SbOCl (space group P4/nmm)
functional: DFT (PBEsol)
formation energy from the elements: -1.25 eV/atom
measured: Sb2O2Cl2 (P21/c): formation enthalpy -179.6 kcal/mol

SrNiGe$_{3}$ (space group I4mm)
functional: DFT (PBEsol)
formation energy from the elements: -0.53 eV/atom

Ti4AgAl5 (space group P4/mmm)
functional: PET-OMat-S (machine-learned potential)
formation energy from the elements: -0.35 eV/atom

LaCoInGaBi (space group P1)
functional: BEEF-vdW
remark: doubtful: it includes the strain energy of another functional's geometry
formation energy from the elements: -0.30 eV/atom

CdCu4O5 (space group I4/mmm)
functional: MS0
remark: doubtful: it includes the strain energy of another functional's geometry
formation energy from the elements: -0.54 eV/atom

BeZnSe$_{2}$ (space group Cc)
functional: r2SCAN meta-GGA
formation energy from the elements: -0.87 eV/atom

HfNiSi2 (space group Pmn21)
functional: r2SCAN meta-GGA
formation energy from the elements: -0.57 eV/atom

Ni$_{2}$CuIn (space group Pmmn)
functional: PET-OMat-S (machine-learned potential)
formation energy from the elements: -0.07 eV/atom

ordered Ta$_{3}$W$_{0.5}$Mo$_{0.5}$ (space group I4/mmm)
functional: PET-OMAD-S (machine-learned potential)
formation energy from the elements: -0.07 eV/atom

CaAu4P2 (space group R-3m)
functional: vdW-DF3-opt2
formation energy from the elements: -0.26 eV/atom

In$_{6}$GaAs$_{7}$ (space group R3)
functional: r2SCAN meta-GGA
formation energy from the elements: -0.40 eV/atom

Nb$_{2}$SC MAX phase (space group P6$_{3}$/mmc)
functional: PET-OMat-S (machine-learned potential)
formation energy from the elements: -0.82 eV/atom

Cu2ZnTiS2Se2 (space group Fmm2)
functional: DFT-LDA
formation energy from the elements: -0.64 eV/atom

MgCdHg2Te4 (space group P4mm)
functional: HSE06 hybrid DFT
remark: doubtful: it includes the strain energy of another functional's geometry
formation energy from the elements: -0.35 eV/atom

IrRu4Ni3 (space group P2/m)
functional: r2SCAN+rVV10
formation energy from the elements: 0.15 eV/atom

Na$_{2}$PtS$_{2}$ (space group Immm)
functional: optPBE-vdW
formation energy from the elements: -0.97 eV/atom

ordered Sn$_{0.25}$Ge$_{0.75}$P (space group C2/m)
functional: vdW-DF2
remark: doubtful: it includes the strain energy of another functional's geometry
formation energy from the elements: 0.12 eV/atom

LaIr2Zn2 (space group I4/mmm)
functional: rev-vdW-DF2
formation energy from the elements: -0.32 eV/atom

SnV2S5Te (space group P3m1)
functional: HSE06+D3(BJ)
remark: doubtful: it includes the strain energy of another functional's geometry
formation energy from the elements: -0.65 eV/atom

CoAl$_{2}$Si$_{2}$ (space group C2/m)
functional: r2SCAN+rVV10
remark: doubtful: it includes the strain energy of another functional's geometry
formation energy from the elements: -0.23 eV/atom

TiFe2Cd (space group P4/mmm)
functional: WC
remark: doubtful: it includes the strain energy of another functional's geometry
formation energy from the elements: 0.04 eV/atom

PuBr$_{3}$, nanosheet
functional: DFT (PBEsol)
formation energy from the elements: -1.76 eV/atom

Mo$_{2}$GaSi (space group P6$_{3}$/mmc)
functional: MS-PBEl
remark: doubtful: it includes the strain energy of another functional's geometry
formation energy from the elements: 0.15 eV/atom

CaSnBr$_{4}$ (space group C2/m)
functional: DFT-LDA
formation energy from the elements: -1.70 eV/atom